Simulation summary

* gallium arsenide, boron–oxygen defect pair (B_Ga–O_As), most stable configuration of each charge state: HSE06 change in defect formation energy at -1.5% volumetric strain under hydrostatic deformation, charge state +1, Fermi level at the VBM -52 meV, change in defect formation energy at +1.5% volumetric strain under hydrostatic deformation, charge state +1, Fermi level at the VBM 32 meV, ΔEf at -2% biaxial strain in the (001) plane, lowest-energy defect orientation, q = +1, EF = E_VBM -194 meV, ΔEf at +2% biaxial strain in the (001) plane, lowest-energy defect orientation, q = +1, EF = E_VBM 80 meV, E_form(ε = -1%) − E_form(ε = 0), uniaxial σ ∥ [110], q = +1, EF = EV, lowest-energy orientation -12 meV, E_form(ε = +1%) − E_form(ε = 0), uniaxial σ ∥ [110], q = +1, EF = EV, lowest-energy orientation 1 meV
* CaF2-type cobalt disilicide, tantalum incorporated on the cobalt sublattice (Ta_Co): PBEsol (remark: not checked against measurements) formation energy change ΔE_form for a -1.5% hydrostatic change in cell volume 231 meV, formation energy change ΔE_form for a +1.5% hydrostatic change in cell volume -225 meV, formation energy relative to the unstrained crystal at -2% biaxial strain in the (001) plane, most stable orientation -24 meV, formation energy relative to the unstrained crystal at +2% biaxial strain in the (001) plane, most stable orientation -721 meV, formation energy at -1% strain under [100] uniaxial stress relative to the unstrained crystal, energetically most favourable orientation -125 meV, formation energy at +1% strain under [100] uniaxial stress relative to the unstrained crystal, energetically most favourable orientation -115 meV
* sapphire (aluminum oxide), silicon–vacancy defect pair (Si_Al–V_Al), most stable configuration of each charge state: HSE06 (remark: the supercell may bias an open shell's anisotropy; not checked against measurements) change in defect formation energy at -1.5% volumetric strain under hydrostatic deformation, charge state -1, Fermi level at the VBM -10 meV, change in defect formation energy at +1.5% volumetric strain under hydrostatic deformation, charge state -1, Fermi level at the VBM -6 meV, formation enthalpy change of the defect in charge state -1 with -2% equibiaxial strain in the (001) plane, Fermi energy at the valence-band edge -322 meV, formation enthalpy change of the defect in charge state -1 with +2% equibiaxial strain in the (001) plane, Fermi energy at the valence-band edge -24 meV, E_form(ε = -1%) − E_form(ε = 0), uniaxial σ ∥ [100], q = -1, EF = EV, lowest-energy orientation -63 meV, E_form(ε = +1%) − E_form(ε = 0), uniaxial σ ∥ [100], q = -1, EF = EV, lowest-energy orientation -11 meV
* HfO2 (Pca21), Si on Hf's site next to interstitial O, in its lowest form at each charge: HSE06 (remark: not checked against measurements) change in defect formation energy at -1.5% volumetric strain under hydrostatic deformation, charge state 0 89 meV, change in defect formation energy at +1.5% volumetric strain under hydrostatic deformation, charge state 0 -104 meV, formation energy at -2% (001) biaxial strain relative to the unstrained crystal, q = 0 378 meV, formation energy at +2% (001) biaxial strain relative to the unstrained crystal, q = 0 -486 meV, formation energy relative to the unstrained crystal at -1% strain under [100] uniaxial stress, defect charge 0 52 meV, formation energy relative to the unstrained crystal at +1% strain under [100] uniaxial stress, defect charge 0 -73 meV
* HfSiO4 (I41/amd), B on Si's site next to interstitial H, in its lowest form at each charge: HSE06 (remark: the supercell may bias an open shell's anisotropy; not checked against measurements) change in defect formation energy at -1.5% volumetric strain under hydrostatic deformation, charge state +1, Fermi level at the VBM -77 meV, change in defect formation energy at +1.5% volumetric strain under hydrostatic deformation, charge state +1, Fermi level at the VBM 69 meV, formation enthalpy change of the defect in charge state +1 with -2% equibiaxial strain in the (001) plane, Fermi energy at the valence-band edge -47 meV, formation enthalpy change of the defect in charge state +1 with +2% equibiaxial strain in the (001) plane, Fermi energy at the valence-band edge -8 meV, E_form(ε = -1%) − E_form(ε = 0), uniaxial σ ∥ [100], q = +1, EF = EV, lowest-energy orientation -71 meV, E_form(ε = +1%) − E_form(ε = 0), uniaxial σ ∥ [100], q = +1, EF = EV, lowest-energy orientation -65 meV
* 4H-silicon carbide, boron–hydrogen defect pair (B_Si–Hᵢ), most stable configuration of each charge state: HSE06 (remark: not checked against measurements) change in defect formation energy at -1.5% volumetric strain under hydrostatic deformation, charge state -1, Fermi level at the VBM -12 meV, change in defect formation energy at +1.5% volumetric strain under hydrostatic deformation, charge state -1, Fermi level at the VBM 8 meV, formation enthalpy change of the defect in charge state -1 with +2% equibiaxial strain in the (001) plane, Fermi energy at the valence-band edge 233 meV, strain-induced shift in formation energy for charge state q = -1 with EF at the valence band maximum, uniaxial stress along [100], ε = -1% -140 meV, strain-induced shift in formation energy for charge state q = -1 with EF at the valence band maximum, uniaxial stress along [100], ε = +1% 30 meV
* α-quartz SiO2 (P3221), interstitial Cu, in its lowest form at each charge: HSE06 (remark: a doubtful state; not checked against measurements) change in defect formation energy at -1.5% volumetric strain under hydrostatic deformation, charge state -1, Fermi level at the VBM 127 meV, change in defect formation energy at +1.5% volumetric strain under hydrostatic deformation, charge state -1, Fermi level at the VBM -128 meV, formation enthalpy change of the defect in charge state -1 with -2% equibiaxial strain in the (001) plane, Fermi energy at the valence-band edge 460 meV, E_form(ε = -1%) − E_form(ε = 0), uniaxial σ ∥ [100], q = -1, EF = EV, lowest-energy orientation 114 meV, E_form(ε = +1%) − E_form(ε = 0), uniaxial σ ∥ [100], q = -1, EF = EV, lowest-energy orientation -134 meV
* Cu (Fm-3m), Y on Cu's site: PBEsol (remark: this method missed its lab check) formation energy change ΔE_form for a -1.5% hydrostatic change in cell volume 250 meV, formation energy change ΔE_form for a +1.5% hydrostatic change in cell volume -242 meV, formation energy shift under -2% in-plane biaxial strain on (111) 416 meV, formation energy shift under +2% in-plane biaxial strain on (111) -423 meV, change in defect formation energy at -1% strain under uniaxial stress along [100] 26 meV, change in defect formation energy at +1% strain under uniaxial stress along [100] -30 meV
* silicon, arsenic interstitial (Asᵢ), most stable configuration of each charge state: HSE06 change in defect formation energy at -1.5% volumetric strain under hydrostatic deformation, charge state -1, Fermi level at the VBM 166 meV, change in defect formation energy at +1.5% volumetric strain under hydrostatic deformation, charge state -1, Fermi level at the VBM -164 meV, ΔEf at -2% biaxial strain in the (001) plane, lowest-energy defect orientation, q = -1, EF = E_VBM 164 meV, ΔEf at +2% biaxial strain in the (001) plane, lowest-energy defect orientation, q = -1, EF = E_VBM -474 meV, E_form(ε = -1%) − E_form(ε = 0), uniaxial σ ∥ [110], q = -1, EF = EV, lowest-energy orientation -93 meV, E_form(ε = +1%) − E_form(ε = 0), uniaxial σ ∥ [110], q = -1, EF = EV, lowest-energy orientation -183 meV
* aluminum arsenide, carbon–vacancy defect pair (C_As–V_As), most stable configuration of each charge state: HSE06 (remark: not checked against measurements) change in defect formation energy at -1.5% volumetric strain under hydrostatic deformation, charge state +2, Fermi level at the VBM -92 meV, change in defect formation energy at +1.5% volumetric strain under hydrostatic deformation, charge state +2, Fermi level at the VBM 82 meV, ΔEf at -2% biaxial strain in the (001) plane, lowest-energy defect orientation, q = +2, EF = E_VBM -66 meV, ΔEf at +2% biaxial strain in the (001) plane, lowest-energy defect orientation, q = +2, EF = E_VBM 259 meV, E_form(ε = -1%) − E_form(ε = 0), uniaxial σ ∥ [110], q = +2, EF = EV, lowest-energy orientation 77 meV, E_form(ε = +1%) − E_form(ε = 0), uniaxial σ ∥ [110], q = +2, EF = EV, lowest-energy orientation 46 meV
* A-type lanthana, hydrogen–hydrogen defect pair (Hᵢ–Hᵢ), most stable configuration of each charge state: HSE06 (remark: not checked against measurements) change in defect formation energy at -1.5% volumetric strain under hydrostatic deformation, charge state 0 28 meV, change in defect formation energy at +1.5% volumetric strain under hydrostatic deformation, charge state 0 -28 meV, formation energy at -2% (001) biaxial strain relative to the unstrained crystal, q = 0 103 meV, formation energy at +2% (001) biaxial strain relative to the unstrained crystal, q = 0 -96 meV, formation enthalpy change of the defect in charge state 0 with uniaxial loading along [100] to -1% strain, preferred orientation 3 meV, formation enthalpy change of the defect in charge state 0 with uniaxial loading along [100] to +1% strain, preferred orientation -20 meV
* β-Ga2O3 (C2/m), Ge on Ga's site next to interstitial O, in its lowest form at each charge: HSE06 (remark: the pair may not be bound; the supercell may bias an open shell's anisotropy; not checked against measurements) change in defect formation energy at -1.5% volumetric strain under hydrostatic deformation, charge state +2, Fermi level at the VBM 155 meV, change in defect formation energy at +1.5% volumetric strain under hydrostatic deformation, charge state +2, Fermi level at the VBM -154 meV, formation enthalpy change of the defect in charge state +2 with -2% equibiaxial strain in the (001) plane, Fermi energy at the valence-band edge 295 meV, formation enthalpy change of the defect in charge state +2 with +2% equibiaxial strain in the (001) plane, Fermi energy at the valence-band edge -66 meV, strain-induced shift in formation energy for charge state q = +2 with EF at the valence band maximum, uniaxial stress along [100], ε = -1% 17 meV, strain-induced shift in formation energy for charge state q = +2 with EF at the valence band maximum, uniaxial stress along [100], ε = +1% -16 meV
* HZO (#7), aluminum–fluorine defect pair (Al_Hf–F_O), chemically ordered alloy, most stable configuration at every charge state: HSE06 (remark: the supercell may bias an open shell's anisotropy; not checked against measurements) change in defect formation energy at -1.5% volumetric strain under hydrostatic deformation, charge state -1, Fermi level at the VBM 14 meV, change in defect formation energy at +1.5% volumetric strain under hydrostatic deformation, charge state -1, Fermi level at the VBM -23 meV, formation enthalpy change of the defect in charge state -1 with +2% equibiaxial strain in the (001) plane, Fermi energy at the valence-band edge -84 meV, strain-induced shift in formation energy for charge state q = -1 with EF at the valence band maximum, uniaxial stress along [100], ε = -1% -4 meV, strain-induced shift in formation energy for charge state q = -1 with EF at the valence band maximum, uniaxial stress along [100], ε = +1% -12 meV
* B2 RuAl (Pm-3m), Ti on Al's site: PBEsol (remark: not checked against measurements) formation energy change ΔE_form for a -1.5% hydrostatic change in cell volume 41 meV, formation energy change ΔE_form for a +1.5% hydrostatic change in cell volume -38 meV, formation energy shift under -2% in-plane biaxial strain on (001) 68 meV, formation energy shift under +2% in-plane biaxial strain on (001) -41 meV, change in defect formation energy at -1% strain under uniaxial stress along [100] 11 meV, change in defect formation energy at +1% strain under uniaxial stress along [100] -8 meV
* cubic zinc sulphide, phosphorus incorporated on the sulfur sublattice (P_S), most stable configuration of each charge state: HSE06 (remark: not checked against measurements) change in defect formation energy at -1.5% volumetric strain under hydrostatic deformation, charge state -1, Fermi level at the VBM 16 meV, change in defect formation energy at +1.5% volumetric strain under hydrostatic deformation, charge state -1, Fermi level at the VBM -17 meV, ΔEf at -2% biaxial strain in the (001) plane, lowest-energy defect orientation, q = -1, EF = E_VBM -40 meV, ΔEf at +2% biaxial strain in the (001) plane, lowest-energy defect orientation, q = -1, EF = E_VBM -112 meV, E_form(ε = -1%) − E_form(ε = 0), uniaxial σ ∥ [110], q = -1, EF = EV, lowest-energy orientation -37 meV, E_form(ε = +1%) − E_form(ε = 0), uniaxial σ ∥ [110], q = -1, EF = EV, lowest-energy orientation -29 meV
* aluminum nitride, carbon incorporated on the aluminum sublattice (C_Al), most stable configuration of each charge state: HSE06 (remark: a charge isn't stable at this strain; not checked against measurements) change in defect formation energy at -1.5% volumetric strain under hydrostatic deformation, charge state 0 -132 meV, formation energy at -2% (001) biaxial strain relative to the unstrained crystal, q = 0 -168 meV
* rhodium metal, substitutional gold impurity (Au_Rh): PBEsol (remark: this method missed its lab check) formation energy change ΔE_form for a -1.5% hydrostatic change in cell volume 94 meV, formation energy change ΔE_form for a +1.5% hydrostatic change in cell volume -92 meV, formation energy shift under -2% in-plane biaxial strain on (111) 180 meV, formation energy shift under +2% in-plane biaxial strain on (111) -187 meV, change in defect formation energy at -1% strain under uniaxial stress along [100] 23 meV, change in defect formation energy at +1% strain under uniaxial stress along [100] -25 meV
* Ag (Fm-3m), Mo on Ag's site: PBEsol (remark: this method missed its lab check) formation energy change ΔE_form for a -1.5% hydrostatic change in cell volume 3 meV, formation energy change ΔE_form for a +1.5% hydrostatic change in cell volume -2 meV, formation energy shift under -2% in-plane biaxial strain on (111) 20 meV, formation energy shift under +2% in-plane biaxial strain on (111) 23 meV, change in defect formation energy at -1% strain under uniaxial stress along [100] 0 meV, change in defect formation energy at +1% strain under uniaxial stress along [100] -1 meV
* sinoite (disilicon dinitride oxide), zinc incorporated on the silicon sublattice (Zn_Si), most stable configuration of each charge state: HSE06 (remark: the supercell may bias an open shell's anisotropy; not checked against measurements) change in defect formation energy at -1.5% volumetric strain under hydrostatic deformation, charge state 0 111 meV, change in defect formation energy at +1.5% volumetric strain under hydrostatic deformation, charge state 0 -131 meV, formation energy at -2% (001) biaxial strain relative to the unstrained crystal, q = 0 175 meV, formation energy at +2% (001) biaxial strain relative to the unstrained crystal, q = 0 -349 meV, formation energy relative to the unstrained crystal at -1% strain under [100] uniaxial stress, defect charge 0 70 meV, formation energy relative to the unstrained crystal at +1% strain under [100] uniaxial stress, defect charge 0 -88 meV
* rutile tin dioxide, nitrogen–vacancy defect pair (N_O–V_O), most stable configuration of each charge state: HSE06 (remark: the supercell may bias an open shell's anisotropy; not checked against measurements) change in defect formation energy at -1.5% volumetric strain under hydrostatic deformation, charge state +2, Fermi level at the VBM 72 meV, change in defect formation energy at +1.5% volumetric strain under hydrostatic deformation, charge state +2, Fermi level at the VBM -82 meV, formation enthalpy change of the defect in charge state +2 with -2% equibiaxial strain in the (001) plane, Fermi energy at the valence-band edge -21 meV, formation enthalpy change of the defect in charge state +2 with +2% equibiaxial strain in the (001) plane, Fermi energy at the valence-band edge -64 meV, strain-induced shift in formation energy for charge state q = +2 with EF at the valence band maximum, uniaxial stress along [100], ε = -1% -4 meV, strain-induced shift in formation energy for charge state q = +2 with EF at the valence band maximum, uniaxial stress along [100], ε = +1% -11 meV
* α-molybdenum disilicide (#139), manganese incorporated on the molybdenum sublattice (Mn_Mo): PBEsol (remark: not checked against measurements) formation energy change ΔE_form for a -1.5% hydrostatic change in cell volume -107 meV, formation energy change ΔE_form for a +1.5% hydrostatic change in cell volume 100 meV, formation energy shift under -2% in-plane biaxial strain on (001) -201 meV, formation energy shift under +2% in-plane biaxial strain on (001) 134 meV, change in defect formation energy at -1% strain under uniaxial stress along [100] -37 meV, change in defect formation energy at +1% strain under uniaxial stress along [100] 24 meV
* diamond (carbon), substitutional rhodium impurity (Rh_C), most stable configuration of each charge state: HSE06 change in defect formation energy at -1.5% volumetric strain under hydrostatic deformation, charge state 0 534 meV, change in defect formation energy at +1.5% volumetric strain under hydrostatic deformation, charge state 0 -520 meV, strain-induced change in formation energy of the defect in charge state 0, most favourable orientation, (001) biaxial strain of -2% 1208 meV, strain-induced change in formation energy of the defect in charge state 0, most favourable orientation, (001) biaxial strain of +2% -1300 meV, formation enthalpy change of the defect in charge state 0 with uniaxial loading along [110] to -1% strain, preferred orientation 263 meV, formation enthalpy change of the defect in charge state 0 with uniaxial loading along [110] to +1% strain, preferred orientation -380 meV
* ZrSiO4 (I41/amd), Y on Zr's site, in its lowest form at each charge: HSE06 (remark: not checked against measurements) change in defect formation energy at -1.5% volumetric strain under hydrostatic deformation, charge state -1, Fermi level at the VBM 182 meV, change in defect formation energy at +1.5% volumetric strain under hydrostatic deformation, charge state -1, Fermi level at the VBM -181 meV, formation enthalpy change of the defect in charge state -1 with -2% equibiaxial strain in the (001) plane, Fermi energy at the valence-band edge 326 meV, formation enthalpy change of the defect in charge state -1 with +2% equibiaxial strain in the (001) plane, Fermi energy at the valence-band edge -297 meV, E_form(ε = -1%) − E_form(ε = 0), uniaxial σ ∥ [100], q = -1, EF = EV, lowest-energy orientation 75 meV, E_form(ε = +1%) − E_form(ε = 0), uniaxial σ ∥ [100], q = -1, EF = EV, lowest-energy orientation -73 meV
* indium phosphide, vacancy–hydrogen defect pair (V_P–Hᵢ), most stable configuration of each charge state: HSE06 change in defect formation energy at -1.5% volumetric strain under hydrostatic deformation, charge state +2, Fermi level at the VBM 83 meV, change in defect formation energy at +1.5% volumetric strain under hydrostatic deformation, charge state +2, Fermi level at the VBM -94 meV, ΔEf at +2% biaxial strain in the (001) plane, lowest-energy defect orientation, q = +2, EF = E_VBM 111 meV, E_form(ε = -1%) − E_form(ε = 0), uniaxial σ ∥ [110], q = +2, EF = EV, lowest-energy orientation 118 meV, E_form(ε = +1%) − E_form(ε = 0), uniaxial σ ∥ [110], q = +2, EF = EV, lowest-energy orientation 29 meV